the oxidation in water of the germanium–hydrogen bond of GeH(GeH3)2-H, a cluster representing germanium, by H2O2 (1 further explicit water, etchant at 1 mol/L, one-step oxidation) was studied in ωB97M-V/C-PCM//B3LYP-D4 (remark: this method missed its lab check; the change with temperature is unreliable; B3LYP-D4 and ωB97M-V disagree, so the saddle may be misplaced; probably too high, as this functional overestimates saddles with a long O-O bond; ωB97M-V's barriers for Ge and SiGe are far above those from measured etch rates), where its lg(k/s⁻¹) per bond from Eyring theory at 80 °C and c(etchant) = 1 mol/L equals -14.4. the aqueous cleavage of the Si-O bond of Si(OH)2F-OSiH3 (a cluster model of SiO2) by water (3 further explicit waters, in pure water, associative path) was studied in DLPNO-CCSD(T)/CBS//B3LYP-D4 plus ωB97M-V/SMD solvation (remark: this method missed its lab check; the change with temperature is unreliable), where its log10 of the Eyring rate constant per bond (s⁻¹) in pure water at 80 °C equals 2.3 and its log10 of the Eyring rate constant per bond (s⁻¹) in pure water at 160 °C equals 2.5. F⁻-assisted hydrolysis of the Si–Ge bond in SiH2(GeH3)-GeH3 (SiGe cluster model) in aqueous solution (1 M etchant, +3 explicit H2O, direct reaction, no adduct formed) was studied in LC-ωPBE-D3(BJ)/SMD//B3LYP-D4 (remark: this method missed its lab check; the change with temperature is unreliable; ωB97M-V's barriers for Ge and SiGe are far above those from measured etch rates), where its lg(k/s⁻¹) per bond from Eyring theory at 80 °C and c(etchant) = 1 mol/L equals -5.1. H3O⁺-assisted Si–O bond cleavage by HF in the low-k organosilicate cluster model Si(CH3)3-OH in aqueous solution (with 3 extra waters treated explicitly, 1 mol L⁻¹ preassembled etchant, direct pathway involving no adduct) was studied in ωB97M-V/C-PCM//B3LYP-D4 (remark: this method missed its lab check; the change with temperature is unreliable), where its log10(k_Eyring/s⁻¹) per bond at 80 °C with 1 mol/L pre-associated etchant equals 3.5.